Simulation summary

Compound	Space group	System	Method	Result
Hf2S (hafnium sulfide)	#194	Ta at the Hf position (Ta(Hf)), 1/16 substitution	PBEsol	density of electronic states g(E) within roughly 0.4 eV on either side of the Fermi level 0.495 states/eV per atom
Fe2NiB3 (iron nickel boride)	#63	-	PBEsol	density of electronic states g(E) within roughly 0.4 eV on either side of the Fermi level 0.594 states/eV per atom; near-EF spin polarization -30.27 %; maximum local spin moment 1.197 Bohr magnetons
C4 Nb1 Si3	#156	N at the C position (N(C)) (site 2 of 4), 1/16 substitution	r²SCAN	density of electronic states g(E) within roughly 0.4 eV on either side of the Fermi level 0.204 states/eV per atom
C5 Ge1 Si4 Sn2	#156	-	PBEsol	density of electronic states g(E) within roughly 0.4 eV on either side of the Fermi level 0.143 states/eV per atom
Hf4NbN5 (hafnium niobium nitride)	#166	Ta at the Hf position (Ta(Hf)) (site 1 of 2), doped with 25% tantalum	PBEsol	density of electronic states g(E) within roughly 0.4 eV on either side of the Fermi level 0.313 states/eV per atom
CoSi2 (cobalt silicide)	#139	-0.8% biaxial strain in the (001) plane	PBEsol	density of electronic states g(E) within roughly 0.4 eV on either side of the Fermi level 0.344 states/eV per atom
NiCuAl	P3m1	neutral Al-on-Ni antisite, 27-atom cell	RPBE	density of electronic states g(E) within roughly 0.4 eV on either side of the Fermi level 0.540 states/eV per atom
Hf3Zr2N5	R-3m	-	PBE	density of electronic states g(E) within roughly 0.4 eV on either side of the Fermi level 0.317 states/eV per atom
Ti2CSn MAX phase	P63/mmc	-	PBEsol	density of electronic states g(E) within roughly 0.4 eV on either side of the Fermi level 0.493 states/eV per atom
intermetallic LiCa	#123	-	PBE	density of electronic states g(E) within roughly 0.4 eV on either side of the Fermi level 0.868 states/eV per atom; intraband plasma frequency ωp (isotropic average) 5.530 eV; Drude ħω_p (ab-plane component) 5.525 eV; ħω_p,c 5.541 eV; ⟨ρλ⟩ (orientational average) 11.00 10⁻¹⁶ Ω m²; ab-plane ρ × λ 11.05 10⁻¹⁶ Ω m²
intermetallic BaFeNiAl9	#187	-	PBE	density of electronic states g(E) within roughly 0.4 eV on either side of the Fermi level 0.272 states/eV per atom
intermetallic Cu3Al4	#12	-	PBE	density of electronic states g(E) within roughly 0.4 eV on either side of the Fermi level 0.350 states/eV per atom